Simulation summary

With hybrid DFT (HSE06), we obtain for HgCa2 (Pnma) (geometry optimized at the r²SCAN level, axis convention b < a < c) a product ρλ of resistivity and mean free path (constant mean free path, along a) of 26.8 ×10⁻¹⁶ Ω m², a product ρλ of resistivity and mean free path (constant mean free path, along b) of 14.3 ×10⁻¹⁶ Ω m², a product ρλ of resistivity and mean free path (constant mean free path, along c) of 30.6 ×10⁻¹⁶ Ω m² and a product ρλ of resistivity and mean free path (constant mean free path, from the conductivity's mean over directions) of 21.4 ×10⁻¹⁶ Ω m².
With rev-vdW-DF2, we obtain for the band of the O-H stretch of OH bonded to two Hf (the highest in wavenumber of 3 such; one mode per cell) on amorphous HfO2 with 6.7 OH/nm² (cell covering 1.2 square nanometres) (remark: not checked against measurements; one small patch, and a learned potential made the glass) an infrared intensity (per cell, field normal to the surface) of 41 km/mol.
With BEEF-vdW on rescaled rev-vdW-DF2 geometries, we obtain for Sn in place of one Si atom 0.3 Å below the Ni/Si-terminated NiSi(111) surface (axes b < a < c) (remark: the same calculation in rev-vdW-DF2 missed its lab check on pure metals) a substitution energy (Sn taken from solid α-Sn, Si returned to solid Si) of -0.26 eV and a segregation energy (from the like site 4.9 Å deep, negative if this site is favored) of -1.50 eV.
With B2GP-PLYP-D3(BJ)//ωB97X-D3(BJ), we obtain for Cl atom elimination upon electron attachment to isolated NClBr yielding NBr⁻ as fragments held weakly together (remark: not checked against measurements) a thermochemical threshold energy at 0 K of 0.70 eV.
With harmonic transition-state theory on r2SCAN+rVV10//rev-vdW-DF2, we obtain for the reaction Ru(dmbd)* + O* → Ru* + CH3C(CH2)C(CH3)CH2O* on Ru(10-15) (dmbd: 2,3-dimethylbutadiene) (remark: the same calculation in rev-vdW-DF2 missed its lab check on barriers; the saddle is only one stage's, and another may be higher; DFT didn't follow the whole path) a log10 of the forward rate constant in s⁻¹ (200 °C, per site at unit coverages) of -14.2, a log10 of the forward rate constant in s⁻¹ (300 °C, per site at unit coverages) of -9.4, a log10 of the forward rate constant in s⁻¹ (400 °C, per site at unit coverages) of -6.0 and a log10 of the backward rate constant in s⁻¹ (300 °C, per site at unit coverages) of 2.2.
Calculations on the gas-phase dissociative ionization e⁻ + dmae → (CH3)2NCH2CHO⁺ + H + 2 e⁻ (parent molecule: 2-dimethylaminoethoxyl radical) with ωB97M-V//ωB97X-D3(BJ) (remark: not checked against measurements) yield a thermochemical threshold energy at 0 K of 8.63 eV.
Calculations on a Si dangling bond (backed by two Si and one Ge, a centre of the Pb family) near the interface of SiO2 on Si0.75Ge0.25(001) strained to Si (0.9 Å into the Si0.75Ge0.25 from interface 1, total charge 0, reaction: Si• + H2O → Si-OH + H) with DFT (r2SCAN) (remark: one path at one site in one model; the released atom ends up bonded, not free; only H's modes are counted; not checked against measurements) yield a zero-point correction to the forward barrier (with hydrogen) of -0.201 eV, a zero-point correction to the forward barrier (with deuterium) of -0.142 eV, a zero-point correction to the reverse barrier (with hydrogen) of -0.107 eV, a zero-point correction to the reverse barrier (with deuterium) of -0.075 eV, a zero-point correction to the reaction energy (with hydrogen) of -0.094 eV and a zero-point correction to the reaction energy (with deuterium) of -0.067 eV.
With DFT-PBEsol, we obtain for the band of the Si-N stretch of NH bonded to Mo and Si (mixed with the Mo-N stretch of NH bonded to Mo and Si; motion of the slab's own bonds; one mode per cell) at the reacting site after the step N-H* + MoO2Cl2 → N-MoO2Cl* + HCl on (2×1)-reconstructed Si(100) surface with each dimer capped by one NH2 and one H and all NH2 on the same side of the row (cell covering 1.2 square nanometres) (remark: the product may have lower forms) a harmonic wavenumber of 579 cm-1.